Simulation summary

Calculations on a substitutional Bi impurity at the Ga site (Bi_Ga) in beta-Ga₂O₃ in C2/m (1 × 10²⁰ charge-neutral defects per cm³ on octahedral gallium sites) with HSE06 (partly with r²SCAN force constants) + T-matrix and Boltzmann transport (remark: the same calculation in r2SCAN missed its lab check; the longest shear waves are probably too slow) yield a ⟨τph-def⁻¹⟩ at 1 THz (mass difference only) of 0.39 ns⁻¹.

With PBEsol (partly with r²SCAN force constants) + T-matrix and Boltzmann transport, we obtain for a substitutional Zn impurity at the In site (Zn_In) in cubic In₂O₃ (C2 In site, neutral charge state, 1 unpaired electron, 1e20 cm⁻³ defects) (remark: the same calculation in r2SCAN missed its lab check; leaves out scattering by the defect's spin or reorientation; the change in the bonds probably reaches beyond the atoms calculated; sensitive to a small gap between the defect's levels) a ⟨τph-def⁻¹⟩ at 0.5 THz (mass difference only) of 0.0031 ns⁻¹, a ⟨τph-def⁻¹⟩ at 1 THz (mass difference only) of 0.049 ns⁻¹, a ⟨τph-def⁻¹⟩ at 1.5 THz (mass difference only) of 0.24 ns⁻¹, a ⟨τph-def⁻¹⟩ at 2 THz (mass difference only) of 0.80 ns⁻¹, a ⟨τph-def⁻¹⟩ at 3 THz (mass difference only) of 4.5 ns⁻¹ and a ⟨τph-def⁻¹⟩ at 4 THz (mass difference only) of 18 ns⁻¹.

Calculations on a substitutional Cu impurity at the Zn site (Cu_Zn) in wurtzite ZnO (q = +1, S = 2/2, without phonon–carrier scattering, n_def = 1×10²⁰ cm⁻³) with HSE06 (partly with r²SCAN force constants) + T-matrix and Boltzmann transport (remark: the same calculation in r2SCAN missed its lab check on dopants that give free carriers; leaves out scattering by the defect's spin or reorientation; the change in the bonds probably reaches beyond the atoms calculated; from a small supercell, whose images affect the defect strongly; the longest shear waves are probably too slow) yield a ⟨τph-def⁻¹⟩ at 0.5 THz (mass difference only) of 8.6e-06 ns⁻¹ and a ⟨τph-def⁻¹⟩ at 1 THz (mass difference only) of 0.00013 ns⁻¹.

With r²SCAN + T-matrix and Boltzmann transport, we obtain for a substitutional I impurity at the C site (I_C) in 3C-SiC in F4̄3m ([defect] = 1×10²⁰ cm⁻³, q = +1, ignoring scattering from mobile carriers) (remark: this method missed its lab check on dopants that give free carriers) a ⟨τph-def⁻¹⟩ at 2 THz (mass difference only) of 1.5 ns⁻¹, a ⟨τph-def⁻¹⟩ at 3 THz (mass difference only) of 13 ns⁻¹, a ⟨τph-def⁻¹⟩ at 4 THz (mass difference only) of 110 ns⁻¹, a ⟨τph-def⁻¹⟩ at 6 THz (mass difference only) of 270 ns⁻¹, a ⟨τph-def⁻¹⟩ at 8 THz (mass difference only) of 79 ns⁻¹ and a ⟨τph-def⁻¹⟩ at 12 THz (mass difference only) of 75 ns⁻¹.

With PBEsol (partly with r²SCAN force constants) + T-matrix and Boltzmann transport, we obtain for a substitutional Cr impurity at the Ga site (Cr_Ga) in zinc-blende GaAs (defect conc. 1E20/cm³, zero charge, 3 unpaired e⁻) (remark: the same calculation in r2SCAN missed its lab check; leaves out scattering by the defect's spin or reorientation; rough, as its electronic state depends on the k-points) a ⟨τph-def⁻¹⟩ at 0.5 THz (mass difference only) of 0.00088 ns⁻¹, a ⟨τph-def⁻¹⟩ at 1 THz (mass difference only) of 0.018 ns⁻¹, a ⟨τph-def⁻¹⟩ at 1.5 THz (mass difference only) of 0.16 ns⁻¹, a ⟨τph-def⁻¹⟩ at 2 THz (mass difference only) of 1.2 ns⁻¹, a ⟨τph-def⁻¹⟩ at 3 THz (mass difference only) of 4.1 ns⁻¹ and a ⟨τph-def⁻¹⟩ at 4 THz (mass difference only) of 0.59 ns⁻¹.